DFT results

Q: What does PBEsol give for Rb₂ZnCuCl₆ (rubidium zinc copper chloride) (space group P-3m1)?
A: The volume is 24.5 Å³/atom.